Calculated properties

| Formula | Symmetry | Theory | Electronic dielectric constant | Frequency of the softest optical mode at the Brillouin-zone center [cm-1] | max. Gamma-point phonon frequency (incl. LO/TO splitting) [cm-1] |
|---|---|---|---|---|---|
| Sn3CaS4 | No. 146 | r2SCANh | 9.53 | 62 | 287 |